Relaxed structures from a DFT study of these cases:
- C on O's site with added H near the interface of amorphous Al2O3 on amorphous InGaZn4O7
- C on O's site near the interface of amorphous Al2O3 on amorphous InGaZn4O7

They can include metastable forms and reference structures, such as a clean host or a free molecule. Learned potentials proposed many of the starting structures, and made any amorphous part.

A periodic cell (Al52CGa11In11O154Zn44, charge +3, net moment 1 μB), relaxed in r2SCAN:
273
Lattice="11 0 0 0 11 0 0 0 25.5228" pbc="T T T"
O 2.211 0.301 0.026
Al 3.646 1.341 0.025
Zn 3.573 4.32 0.083
Zn 0.583 1.322 0.164
O 5.509 3.831 0.151
Zn 2.429 6.835 0.174
O 8.608 7.775 0.224
Al 10.713 4.583 0.35
Zn 5.109 8.678 0.391
Ga 6.681 0.509 0.497
Zn 10.569 7.901 0.49
O 7.039 9.743 0.594
In 7.602 5.864 0.689
O 3.209 8.781 0.778
Zn 8.647 2.333 1.371
O 2.995 5.587 1.448
O 6.001 7.251 1.448
O 3.95 1.898 1.683
O 10.448 1.58 1.802
O 7.787 3.988 2.041
O 6.895 1.382 2.099
O 10.85 4.49 2.149
In 5.745 3.214 2.217
O 0.778 7.647 2.191
In 7.722 8.483 2.166
Zn 4.439 6.582 2.363
Zn 1.325 5.776 2.53
O 8.582 6.605 2.614
Zn 2.317 8.872 2.558
Zn 10.657 10.915 2.73
Ga 3.024 0.976 2.989
O 9.504 9.396 2.999
O 1.651 10.68 3.026
Zn 0.331 2.793 3.152
O 4.921 4.927 3.251
In 8.948 4.822 3.618
Zn 10.471 7.759 3.645
O 3.741 7.941 3.643
O 6.904 9.661 3.687
Zn 6.295 0.689 3.821
O 2.158 2.43 3.818
O 4.357 0.046 3.854
O 5.485 2.561 4.318
Zn 5.139 9.118 4.344
O 1.954 5.495 4.42
In 3.464 3.903 4.511
Ga 8.632 10.093 4.62
O 10.195 3.378 4.708
Zn 5.818 5.801 4.721
O 10.281 0.231 4.77
O 9.936 6.34 5.026
O 0.928 8.444 5.019
Zn 1.064 10.409 5.012
Zn 2.593 7.312 5.119
O 7.575 5.009 5.29
O 7.66 0.545 5.357
O 6.443 7.412 5.504
Zn 4.176 0.633 5.704
In 0.376 4.868 5.705
O 8.943 8.716 5.803
Zn 9.447 1.67 5.87
Ga 8.201 6.877 5.896
O 4.675 4.7 5.988
In 6.445 3.285 6.107
O 4.894 9.799 6.217
O 2.36 0.164 6.27
O 1.759 3.584 6.66
In 10.719 8.047 6.726
Zn 6.554 10.918 6.821
O 3.31 7.577 6.924
O 5.329 1.565 6.956
Zn 1.531 1.67 7.044
Zn 5.514 8.17 7.044
O 8.227 2.623 7.133
Zn 2.984 9.553 7.311
O 0.497 6.139 7.441
O 10.7 1.396 7.592
Zn 4.487 5.375 7.744
O 8.844 7.009 7.716
O 0.99 9.169 7.954
Zn 2.039 6.994 8.282
O 6.708 9.71 8.301
O 5.838 3.977 8.356
Zn 4.514 2.398 8.507
Ga 1.845 3.943 8.478
O 5.596 6.823 8.477
Zn 9.797 2.837 8.566
Zn 0.046 10.758 8.585
Zn 7.206 2.63 8.8
O 2.625 2.255 8.874
Zn 10.021 5.752 8.892
O 3.013 5.218 9.071
In 8.136 8.484 9.125
O 4.015 9.729 9.178
Zn 6.941 5.566 9.275
O 0.258 4.003 9.385
O 8.562 4.455 9.351
Zn 4.482 7.86 9.555
O 9.439 10.086 9.625
Zn 5.654 10.61 9.805
O 5.764 1.606 9.88
O 8.634 2.066 10.126
O 2.573 7.636 10.073
O 1.028 0.119 10.294
O 10.554 7.049 10.256
O 7.538 7.046 10.446
Ga 8.45 0.337 10.676
In 2.525 9.733 10.657
In 2.208 1.771 10.951
Zn 3.389 5.127 11.093
Ga 8.418 3.72 11.164
Ga 1.112 7.185 11.153
O 7.018 10.329 11.19
Zn 10.574 9.845 11.33
Ga 5.454 2.595 11.405
O 3.73 3.248 11.415
O 6.59 4.083 11.416
Zn 0.326 4.381 11.356
O 3.602 0.255 11.638
O 5.007 7.546 11.611
Zn 9 6.94 11.677
O 9.573 4.987 11.865
C 4.883 6.411 11.941
O 1.11 8.825 11.99
O 0.637 2.606 12.061
O 1.678 5.675 12.09
O 9.519 0.271 12.193
O 9.335 8.638 12.583
O 8.496 2.708 12.899
Zn 6.514 5.424 12.913
Zn 7.797 9.759 12.917
Ga 10.143 1.823 12.966
O 5.671 1.675 13.084
Al 4.153 0.549 13.288
O 8.025 6.298 13.722
Zn 10.891 8.621 13.71
Zn 9.652 5.303 13.837
O 2.938 7.464 13.921
O 3.104 1.711 13.979
Ga 7.145 2.455 14.123
Zn 1.48 2.753 14.099
Zn 4.315 3.221 14.133
Al 1.877 6.009 14.054
O 0.171 6.752 14.211
O 4.217 10.068 14.244
O 2.811 4.46 14.252
O 0.062 1.327 14.406
O 10.766 3.929 14.408
O 6.203 4.095 14.374
O 6.114 8.136 14.377
O 7.169 10.498 14.57
O 1.173 9.731 14.65
Zn 4.61 7.067 14.832
Al 2.789 9.054 14.751
Al 7.575 7.338 15.118
Al 5.704 9.716 15.305
Al 0.313 0.039 15.496
O 7.787 1.822 15.728
O 9.12 7.778 15.912
O 9.692 10.387 15.909
Al 8.078 0.098 15.952
O 1.702 5.886 15.954
Al 10.824 3.801 16.142
O 4.339 5.683 16.117
Al 0.12 6.736 16.051
O 4.637 3.215 16.171
Al 2.862 4.419 16.157
Al 5.978 4.667 16.152
O 1.536 3.166 16.264
O 6.761 6.331 16.303
O 3.266 8.633 16.381
O 5.371 0.118 16.57
O 10.12 5.409 16.65
O 6.499 8.89 16.76
O 0.944 0.467 16.997
O 7.484 4.096 17.002
O 0.434 8.237 17
Al 9.812 8.981 16.993
Al 4.881 1.742 17.149
O 9.896 2.839 17.233
Al 1.644 1.912 17.544
Al 8.025 2.435 17.53
Al 8.632 5.287 17.638
O 7.782 0.047 17.728
Al 3.649 6.236 17.728
Al 2.071 8.689 17.692
O 3.323 1.485 17.947
Al 6.501 7.432 17.892
O 3.079 4.594 17.973
Al 6.148 10.225 18.029
O 6.212 2.319 18.209
O 5.17 6.412 18.552
O 7.863 6.554 18.611
O 2.53 7.238 18.571
O 9.517 9.403 18.682
O 2.282 10.004 18.82
O 1.134 2.859 18.944
O 8.84 1.874 19.114
Al 10.252 3.024 19.132
O 5.975 8.769 19.102
O 9.243 4.527 19.162
O 5.159 0.124 19.344
Al 9.003 0.116 19.274
Al 3.392 0.299 19.272
Al 2.532 4.074 19.581
Al 5.824 3.046 19.751
O 1.181 5.281 20.029
O 4.012 3.051 20.138
O 6.548 4.624 20.13
O 0.77 8.375 20.143
Al 10.043 8.461 20.08
Al 8.258 5.576 20.22
Al 5.289 5.848 20.235
O 10.722 0.234 20.259
Al 2.04 6.965 20.314
Al 1.226 10.109 20.411
O 9.418 6.94 20.512
O 3.615 5.544 20.639
Al 5.065 8.598 20.613
O 7.793 10.759 20.556
O 2.492 0.379 20.793
Al 6.158 0.305 20.915
O 10.581 3.025 20.963
O 3.33 8.303 20.97
O 5.989 2.036 21.182
O 5.905 7.138 21.258
Al 0.565 4.411 21.422
O 9.545 9.158 21.647
Al 10.785 1.417 21.677
O 5.314 9.95 21.679
Al 4.359 2.592 21.879
O 2.178 3.788 22.027
O 8.375 5.552 22.075
O 1.841 6.613 22.129
Al 9.047 7.298 22.223
Al 8.448 10.461 22.237
O 0.984 10.04 22.362
O 9.261 1.117 22.505
Al 3.295 5.325 22.518
Al 2.386 0.293 22.583
Al 2.979 8.066 22.741
O 4.007 1.117 22.779
O 4.748 4.081 22.811
O 1.107 1.593 22.941
O 6.867 0.298 22.983
O 10.797 4.828 22.977
O 7.661 7.932 23.06
O 4.218 6.829 23.181
Al 5.995 7.226 23.151
O 10.446 7.494 23.313
O 7.575 3.377 23.412
Al 8.973 4.578 23.375
Al 10.655 9.302 23.404
Al 5.095 10.537 23.405
Al 7.925 1.653 23.53
O 3.28 9.833 23.502
Al 0.81 6.356 23.658
Al 1.656 3.251 23.754
O 9.009 9.951 23.906
Al 6.064 4.214 24.016
O 2.312 5.093 24.107
O 5.775 8.87 24.118
O 1.932 7.872 24.2
O 6.537 5.879 24.27
Al 7.757 8.896 24.592
O 3.037 2.713 24.722
Al 2.139 9.556 25.024
O 5.074 0.395 25.097
O 0.418 3.162 25.1
O 9.1 4.748 25.149
O 0.325 9.545 25.119
O 8.054 1.467 25.257
O 0.402 6.15 25.459

A periodic cell (Al52CGa11In11O154Zn44, charge +1, net moment 1 μB), relaxed in r2SCAN:
273
Lattice="11 0 0 0 11 0 0 0 25.5228" pbc="T T T"
Al 3.636 1.362 0.023
O 5.518 3.881 0.146
Zn 3.58 4.383 0.075
Zn 0.571 1.354 0.177
O 8.585 7.776 0.194
Zn 2.337 6.908 0.258
Al 10.692 4.607 0.353
Zn 5.085 8.667 0.365
Ga 6.661 0.509 0.503
Zn 10.535 7.916 0.503
O 7.021 9.743 0.582
In 7.565 5.848 0.674
O 3.191 8.825 0.775
Zn 8.631 2.312 1.399
O 2.979 5.613 1.449
O 5.967 7.248 1.416
O 3.959 1.876 1.684
O 10.434 1.569 1.796
O 7.772 3.97 2.03
O 6.88 1.37 2.105
O 10.838 4.497 2.144
In 5.727 3.215 2.232
O 0.796 7.639 2.17
In 7.708 8.469 2.151
Zn 4.436 6.572 2.384
Zn 1.324 5.753 2.571
O 8.524 6.573 2.563
Zn 2.333 8.88 2.583
Zn 10.661 10.905 2.736
Ga 3.031 0.974 3.009
O 9.509 9.369 2.974
O 1.652 10.678 3.021
Zn 0.316 2.788 3.157
O 4.89 4.914 3.271
In 8.928 4.818 3.613
O 3.743 7.94 3.649
Zn 10.505 7.767 3.661
O 6.91 9.651 3.673
Zn 6.288 0.684 3.841
O 2.145 2.427 3.8
O 4.357 0.032 3.867
O 5.495 2.553 4.323
O 1.944 5.489 4.442
Zn 5.165 9.088 4.38
In 3.439 3.881 4.576
Ga 8.63 10.074 4.611
O 10.169 3.356 4.697
Zn 5.799 5.787 4.743
O 10.276 0.21 4.756
O 9.925 6.328 4.985
O 0.924 8.436 5.018
Zn 1.061 10.401 5.028
Zn 2.589 7.304 5.13
O 7.566 5.009 5.29
O 7.663 0.521 5.36
O 6.419 7.414 5.508
Zn 4.174 0.6 5.731
In 0.349 4.844 5.72
O 8.945 8.697 5.79
Zn 9.441 1.653 5.873
Ga 8.188 6.872 5.891
O 4.689 4.683 6.021
In 6.451 3.269 6.12
O 4.918 9.786 6.233
O 2.359 0.135 6.281
O 1.774 3.552 6.638
In 10.72 8.034 6.747
Zn 6.567 10.891 6.84
O 3.305 7.585 6.92
O 5.34 1.545 6.963
Zn 1.522 1.637 7.067
O 8.219 2.598 7.144
Zn 5.451 8.13 7.074
O 0.498 6.125 7.445
Zn 2.961 9.542 7.373
O 10.684 1.371 7.595
O 8.849 6.979 7.701
Zn 4.5 5.332 7.792
O 0.971 9.175 7.96
Zn 2.075 6.939 8.286
O 6.721 9.7 8.329
O 5.842 3.938 8.399
Zn 4.514 2.361 8.516
Ga 1.846 3.91 8.468
O 5.583 6.801 8.503
Zn 9.778 2.812 8.576
Zn 0.014 10.742 8.619
Zn 7.196 2.566 8.817
O 2.623 2.22 8.868
Zn 10.015 5.719 8.902
O 3.002 5.183 9.072
In 8.137 8.44 9.116
O 4.014 9.697 9.206
Zn 6.923 5.525 9.318
O 0.258 3.968 9.378
O 8.558 4.414 9.37
Zn 4.528 7.824 9.689
O 9.414 10.049 9.665
Zn 5.662 10.562 9.824
O 5.739 1.556 9.904
O 2.551 7.616 10.071
O 8.603 2.008 10.153
O 1.042 0.086 10.292
O 10.54 7.025 10.267
O 7.56 7.008 10.451
In 2.518 9.691 10.687
Ga 8.432 0.283 10.765
In 2.218 1.73 10.944
Zn 3.488 5.131 11.111
Ga 8.421 3.67 11.184
Ga 1.111 7.138 11.153
Zn 0.368 4.341 11.342
Zn 10.54 9.758 11.337
O 6.982 10.29 11.26
Ga 5.445 2.551 11.427
O 3.72 3.2 11.446
O 6.595 4.033 11.462
O 5.076 7.541 11.596
O 3.554 0.197 11.735
Zn 9.008 6.89 11.697
O 9.606 4.925 11.854
C 4.837 6.385 11.975
O 1.081 8.777 12.013
O 0.681 2.583 12.089
O 1.667 5.647 12.11
O 9.6 0.24 12.184
O 9.297 8.592 12.646
O 8.535 2.65 12.921
Zn 6.45 5.391 12.947
Ga 10.192 1.773 12.964
Zn 7.572 9.48 12.955
O 5.661 1.624 13.11
Al 4.135 0.493 13.367
O 8.073 6.208 13.7
Zn 10.905 8.606 13.725
Zn 9.694 5.235 13.812
O 2.995 7.432 13.905
Al 1.911 5.992 14.031
O 3.148 1.667 14.125
Ga 7.169 2.378 14.124
Zn 1.521 2.733 14.109
Zn 4.347 3.202 14.12
O 2.817 4.43 14.241
O 0.208 6.732 14.235
Zn 4.828 6.852 14.26
O 6.318 8.224 14.271
O 4.231 9.995 14.342
O 0.134 1.275 14.395
O 10.811 3.906 14.435
O 6.249 4.011 14.396
O 7.196 10.586 14.576
O 1.241 9.642 14.747
Al 2.852 8.916 14.865
Al 7.676 7.3 15.049
Al 5.776 9.74 15.296
Al 0.377 0.007 15.508
O 7.838 1.847 15.764
O 4.427 5.756 15.926
O 9.154 7.802 15.892
O 9.734 10.402 15.93
Al 8.13 0.129 15.956
O 1.794 5.95 15.971
Al 2.962 4.427 16.134
Al 5.989 4.718 16.113
Al 0.172 6.744 16.06
O 4.619 3.264 16.192
Al 10.864 3.827 16.163
O 1.576 3.209 16.273
O 6.866 6.353 16.275
O 3.225 8.398 16.524
O 5.362 0.157 16.575
O 10.152 5.436 16.665
O 6.439 8.915 16.748
O 0.966 0.492 17.011
O 7.474 4.126 17.006
Al 9.805 8.99 17.001
Al 4.88 1.78 17.143
O 0.41 8.232 17.055
O 9.918 2.871 17.239
Al 3.56 6.517 17.419
Al 1.655 1.951 17.535
Al 8.029 2.487 17.527
Al 8.607 5.349 17.599
O 7.785 0.032 17.726
Al 6.481 7.472 17.845
Al 1.992 8.69 17.806
O 3.14 4.768 17.895
O 3.326 1.522 17.954
Al 6.133 10.261 18.021
O 6.213 2.338 18.212
O 5.079 6.535 18.417
O 7.831 6.598 18.602
O 2.478 7.234 18.615
O 9.517 9.431 18.686
O 2.275 10.051 18.843
O 1.149 2.939 18.908
O 8.843 1.901 19.099
Al 10.252 3.072 19.112
O 9.215 4.565 19.138
O 6.002 8.819 19.104
Al 8.987 0.143 19.262
Al 3.382 0.351 19.285
O 5.142 0.153 19.35
Al 2.555 4.198 19.456
Al 5.785 3.102 19.73
O 1.178 5.298 20.039
O 3.976 3.122 20.086
O 6.493 4.697 20.06
Al 5.23 5.934 20.089
O 0.768 8.417 20.149
Al 10.041 8.497 20.082
Al 8.225 5.618 20.189
O 10.714 0.26 20.263
Al 2.058 6.973 20.326
Al 1.218 10.148 20.434
O 9.393 6.981 20.491
O 3.598 5.597 20.622
Al 5.062 8.651 20.595
O 7.783 10.811 20.557
O 2.475 0.43 20.807
Al 6.145 0.363 20.917
O 10.591 3.035 20.94
O 3.327 8.351 20.977
O 5.928 2.092 21.164
O 5.877 7.162 21.201
Al 0.611 4.385 21.415
O 9.54 9.192 21.646
Al 10.776 1.437 21.678
O 5.307 9.995 21.673
Al 4.267 2.657 21.849
O 8.378 5.564 22.047
O 2.223 3.779 22.052
O 1.846 6.639 22.13
Al 9.042 7.312 22.206
Al 8.434 10.491 22.232
O 0.966 10.083 22.375
O 9.255 1.142 22.514
Al 3.308 5.356 22.513
Al 2.37 0.336 22.602
Al 2.983 8.092 22.744
O 3.981 1.169 22.777
O 4.738 4.113 22.802
O 1.088 1.633 22.949
O 6.853 0.341 22.965
O 10.813 4.827 22.955
O 7.648 7.955 23.02
Al 5.989 7.237 23.102
O 4.22 6.856 23.165
O 10.445 7.506 23.287
O 7.574 3.396 23.395
Al 8.979 4.594 23.352
Al 10.634 9.318 23.402
Al 5.082 10.57 23.396
Al 7.916 1.677 23.538
O 3.272 9.86 23.494
Al 0.818 6.373 23.653
Al 1.658 3.29 23.778
O 8.983 9.966 23.9
Al 6.058 4.234 23.995
O 2.304 5.123 24.101
O 5.769 8.889 24.095
O 6.538 5.899 24.226
O 1.933 7.891 24.202
Al 7.73 8.901 24.576
O 3.034 2.754 24.751
Al 2.12 9.579 25.015
O 5.063 0.417 25.081
O 0.411 3.191 25.107
O 9.092 4.769 25.123
O 0.305 9.549 25.114
O 8.03 1.479 25.26
O 0.375 6.172 25.443
O 2.191 0.332 25.498

A periodic cell (Al52CGa11In11O154Zn44, net moment 2 μB), relaxed in r2SCAN:
273
Lattice="11 0 0 0 11 0 0 0 25.5228" pbc="T T T"
O 2.197 0.34 0.034
Al 3.636 1.38 0.041
Zn 3.614 4.408 0.076
Zn 0.578 1.36 0.224
O 5.541 3.884 0.18
Zn 2.368 6.921 0.237
O 8.601 7.823 0.203
Zn 5.114 8.711 0.33
Al 10.706 4.628 0.363
Ga 6.682 0.56 0.483
Zn 10.563 7.934 0.465
In 7.591 5.884 0.65
O 7.028 9.784 0.576
O 3.229 8.841 0.772
O 3.013 5.645 1.449
O 6.011 7.26 1.421
Zn 8.638 2.351 1.481
O 3.972 1.887 1.716
O 10.443 1.588 1.863
O 6.885 1.379 2.135
O 7.762 4.029 2.074
O 10.868 4.525 2.148
O 0.826 7.652 2.131
In 7.726 8.504 2.128
In 5.718 3.217 2.285
Zn 4.484 6.569 2.39
Zn 1.359 5.774 2.559
O 8.671 6.641 2.588
Zn 2.359 8.896 2.577
Zn 10.661 10.922 2.799
Ga 3.049 0.975 3.038
O 9.505 9.387 3.017
O 1.659 10.69 3.029
Zn 0.317 2.837 3.179
O 4.859 4.908 3.329
Zn 10.437 7.683 3.539
O 3.775 7.936 3.642
In 8.884 4.867 3.675
O 6.921 9.583 3.709
O 2.143 2.441 3.801
O 4.369 0.014 3.877
Zn 6.287 0.646 3.862
O 5.525 2.534 4.385
O 1.911 5.508 4.453
Zn 5.236 8.963 4.505
In 3.38 3.881 4.644
O 10.146 3.41 4.699
Ga 8.619 10.014 4.659
O 10.265 0.172 4.823
Zn 5.705 5.771 4.858
O 0.899 8.42 4.881
Zn 1.076 10.372 5.029
O 9.881 6.368 5.082
Zn 2.587 7.336 5.095
O 7.524 5.046 5.33
O 7.646 0.448 5.399
In 0.317 4.87 5.741
O 6.286 7.386 5.677
Zn 4.231 0.51 5.753
O 8.85 8.674 5.929
Zn 9.379 1.563 5.955
Ga 8.067 6.872 6.024
O 4.605 4.657 6.084
O 2.363 0.193 6.211
In 6.408 3.255 6.204
O 5.002 9.748 6.276
O 1.715 3.543 6.601
In 10.73 8.035 6.602
O 3.219 7.73 6.874
Zn 6.599 10.791 6.917
Zn 1.421 1.627 6.99
O 5.354 1.462 7.064
O 8.165 2.508 7.188
Zn 5.284 8.112 7.336
O 0.423 6.198 7.432
Zn 2.787 9.604 7.457
O 10.628 1.418 7.624
O 0.812 9.306 7.762
O 8.536 6.858 7.887
Zn 4.566 5.091 7.971
O 6.136 4.025 8.244
Zn 2.169 6.826 8.202
O 6.717 9.618 8.441
Ga 1.862 3.821 8.464
Zn 4.198 1.254 8.606
Zn 9.634 2.879 8.561
Zn 0.011 10.8 8.645
O 5.447 6.739 8.722
O 2.469 2.104 8.841
Zn 6.927 2.375 8.832
O 2.94 5.161 8.937
Zn 10.082 5.737 8.933
Zn 7.094 5.634 9.017
O 3.764 10.368 8.986
O 0.236 3.972 9.313
In 8.215 8.479 9.284
O 8.616 4.505 9.447
O 9.461 10.113 9.713
O 2.548 7.629 9.943
O 5.669 1.353 9.995
Zn 5.65 10.243 9.993
O 8.504 2.021 10.11
O 10.506 7.058 10.303
O 1.106 10.925 10.296
Zn 4.433 6.968 10.388
Ga 8.506 0.336 10.797
O 7.495 7.247 10.799
In 2.844 9.636 10.78
In 2.096 1.653 10.923
Ga 1.157 7.18 11.077
O 4.806 8.813 11.109
Ga 8.363 3.64 11.171
Zn 0.299 4.358 11.271
O 3.651 3.035 11.428
Zn 10.766 9.937 11.397
O 7.185 10.212 11.421
Ga 5.363 2.384 11.513
O 6.546 3.834 11.487
O 9.554 4.874 11.897
Zn 9.128 6.89 11.858
O 3.374 0.318 11.981
O 1.274 8.767 12.012
O 0.704 2.65 12.067
Zn 3.343 4.745 12.143
O 1.538 5.668 12.114
Zn 6.359 8.256 12.103
C 4.85 6.095 12.173
O 9.656 0.386 12.28
O 9.552 8.692 12.611
Zn 6.493 5.212 12.927
O 8.511 2.641 12.989
Zn 8.329 10.04 13.13
O 5.689 1.473 13.163
Ga 10.286 2.04 13.196
Al 4.189 0.441 13.509
O 8.07 6.232 13.645
Zn 0.156 8.597 13.667
Zn 9.468 4.965 13.891
O 2.8 7.289 14.035
O 2.777 4.436 14.098
Al 1.645 5.899 14.059
O 0.002 6.724 14.139
O 0.464 1.123 14.226
Ga 7.08 2.377 14.16
Zn 1.891 2.524 14.166
Zn 4.636 6.642 14.16
O 6.254 8.051 14.166
O 4.248 9.784 14.264
O 10.723 3.68 14.386
O 6.494 4.071 14.485
O 7.242 10.464 14.614
O 3.381 1.313 14.759
Al 2.863 8.805 14.915
O 1.297 9.586 14.877
Al 7.625 7.206 15.061
Al 5.787 9.584 15.187
Al 0.425 10.998 15.514
O 7.821 1.827 15.812
O 9.727 10.406 15.838
O 1.266 5.623 15.882
O 4.425 5.706 15.904
Al 10.762 6.755 15.943
O 9.096 7.828 15.881
Al 8.128 0.129 15.964
Al 3.216 4.258 16.032
O 1.843 3.111 16.091
Al 0.203 4.097 16.056
Al 5.982 4.537 16.13
O 4.714 3.183 16.247
Al 4.191 1.478 16.344
O 6.966 6.162 16.325
O 5.26 0.019 16.41
O 9.787 5.344 16.402
O 3.188 8.232 16.567
O 6.377 8.761 16.658
O 0.319 8.117 17.042
Al 9.804 9.031 16.969
O 0.775 0.491 17.075
O 10.725 3.031 17.306
O 7.258 3.89 17.266
Al 1.367 2.058 17.491
Al 8.411 5.221 17.541
Al 3.619 6.486 17.47
O 7.657 0.007 17.675
O 3.133 1.435 17.745
Al 7.662 2.187 17.702
O 3.097 4.776 17.796
Al 1.899 8.565 17.815
Al 6.512 7.432 17.882
Al 6.001 10.199 17.886
O 5.112 6.504 18.447
O 7.837 6.544 18.619
O 9.108 1.819 18.73
O 2.487 7.172 18.651
O 9.507 9.452 18.654
O 2.144 9.989 18.777
O 6.412 1.977 18.909
Al 10.364 3.122 19.047
Al 3.216 0.355 19.119
O 1.345 2.846 19.103
O 9.209 4.514 19.072
O 6.077 8.81 19.06
O 4.928 10.951 19.196
Al 9.084 0.148 19.271
Al 2.584 4.148 19.379
Al 5.783 3.193 19.941
O 3.987 3.199 20.105
O 1.245 5.259 20.061
Al 10.022 8.487 20.053
O 6.513 4.78 20.189
Al 8.291 5.586 20.173
Al 5.272 6.046 20.17
O 0.75 8.379 20.155
O 10.707 0.238 20.287
Al 2.099 6.944 20.358
Al 1.216 10.107 20.422
O 7.797 0.001 20.52
Al 6.104 0.589 20.471
O 9.428 6.955 20.474
Al 5.094 8.838 20.572
O 3.651 5.677 20.687
O 2.469 0.396 20.754
O 10.564 3.03 20.909
O 3.362 8.436 20.985
O 5.883 7.325 21.233
O 5.8 2.108 21.353
Al 0.676 4.306 21.403
O 9.431 9.197 21.577
O 5.418 10.239 21.571
Al 10.768 1.44 21.672
Al 4.133 2.705 21.91
O 8.435 5.561 22.05
O 2.291 3.738 22.102
O 1.88 6.665 22.145
Al 9.047 7.33 22.184
Al 8.373 10.551 22.212
O 0.957 10.07 22.357
O 9.257 1.177 22.525
Al 3.344 5.397 22.549
Al 2.356 0.33 22.561
Al 3.016 8.138 22.745
O 3.884 1.217 22.857
O 1.071 1.636 22.938
O 4.727 4.145 22.863
O 10.879 4.782 22.953
Al 5.998 7.289 23.119
O 7.683 7.922 23.077
O 6.932 0.32 23.195
O 4.235 6.893 23.203
O 10.471 7.524 23.248
Al 5.143 10.713 23.318
O 7.604 3.412 23.433
Al 9.024 4.591 23.351
Al 10.652 9.332 23.403
O 3.287 9.889 23.477
Al 7.962 1.694 23.608
Al 0.84 6.389 23.638
Al 1.637 3.302 23.81
O 9.03 9.972 23.868
Al 6.076 4.242 24.015
O 2.313 5.148 24.116
O 5.784 8.94 24.057
O 6.527 5.916 24.246
O 1.949 7.919 24.203
Al 7.745 8.958 24.555
O 2.986 2.785 24.83
Al 2.153 9.604 25.012
O 5.072 0.47 25.092
O 0.38 3.185 25.129
O 9.113 4.807 25.126
O 0.329 9.571 25.111
O 8.107 1.535 25.337
O 0.383 6.187 25.425
